| Compound | Space group | System | Theory | Remark | Result |
|---|---|---|---|---|---|
| Sc$_{2}$YInO$_{6}$ | R3 | - | GLLB-SC | doubtful | hole conductivity effective mass (directional harmonic mean) 2.385 m_e |
| CuAlBr$_{4}$ | Cmmm | - | LDA | doubtful: the gap is so narrow that the bands may be inverted | hole conductivity effective mass (directional harmonic mean) 1.416 m_e |
| Ga$_{2}$AlP$_{2}$Sb | Imm2 | - | PBEsol | - | hole conductivity effective mass (directional harmonic mean) 0.184 m_e |
| ordered GaP$_{0.5}$As$_{0.5}$ | P3m1 | - | GLLB-SC | - | hole conductivity effective mass (directional harmonic mean) 0.192 m_e |
| MgAl$_{2}$SnO$_{6}$ | R32 | - | optB86b-vdW | - | hole conductivity effective mass (directional harmonic mean) 0.690 m_e |
| Al$_{3}$As$_{2}$Sb | P3m1 | biaxially strained by +0.5% in the (0001) plane | PBEsol | - | hole conductivity effective mass (directional harmonic mean) 0.269 m_e; total energy per atom referenced to zero strain 0.510 meV atom⁻¹; mean biaxial stress (tension positive) 0.692 GPa |
| alumotantite (AlTaO$_{4}$) | - | -3% equibiaxial strain in (100), other strain components zero | PBE | doubtful: the k-points may have missed a band edge, or a crossing of bands | hole conductivity effective mass (directional harmonic mean) 1.454 m_e |
| GeTeO$_{4}$ | Cmmm | - | TPSS | - | hole conductivity effective mass (directional harmonic mean) 0.552 m_e |